When CoAsO₄ in C2/m ((100)-plane biaxial strain: -2.4%) is calculated with HSE06+D3(BJ) (remark: without LO-TO splitting), the highest optical phonon frequency at Γ is 763 cm⁻¹.

When TiRh₂Al₃ in P4/mmm (under biaxial strain of +1.5% in the (001) plane, other dimensions fixed) is calculated with hybrid DFT (HSE06) (remark: without LO-TO splitting), the highest optical phonon frequency at Γ is 393 cm⁻¹.

We ran WC on CaLaAg₂As₂ in P3̄m1 and found that its average DOS within approximately ±0.2 eV of the Fermi level is 0.370 states/eV per atom.

When In₂Ga₃P₂As₃ in Imm2 ((001)-plane biaxial strain: +2%) is calculated with DFT (r2SCAN) (remark: without LO-TO splitting), the highest optical phonon frequency at Γ is 337 cm⁻¹.